formula	system	functional	remark	surface segregation energy from a substitutional site in bulk Cu, solute at its most stable site on either fracture surface (negative if bound) [eV]
Pd at the Σ13 (431)[-111] symmetric tilt grain boundary in fcc Cu	one solute atom per 0.98 nm²	r²SCAN	not checked against measurements	-0.14